According to transition-state theory on optB88-vdW//r2SCAN+rVV10, aniline adsorbed on pristine Ru(10-10) (0.92 nm² cell, gas at 10 Pa) (remark: not checked against measurements; its electronic state is in doubt; r2SCAN+rVV10's magnetism here may be an artefact) has a log₁₀ of the equilibrium fractional surface coverage of the undissociated molecule at 250 °C, reactions excluded of 0.0.

According to transition-state theory on optB88-vdW//r2SCAN+rVV10, H2 adsorbed on a full inhibitor layer of benzotriazole (bound by benzotriazole + OH* → C6H4N3* + H2O; 2.1 per nm²) on a-SiO₂ with a surface OH coverage of 4.1 per nm² (1.45 nm² cell, gas at 10 Pa) (remark: r2SCAN+rVV10 missed its lab check on layers' densities and losses; one patch of a glass that a learned potential made; the slab has a lower form) has a log₁₀ of the equilibrium fractional surface coverage of the undissociated molecule at 250 °C, reactions excluded of -6.5.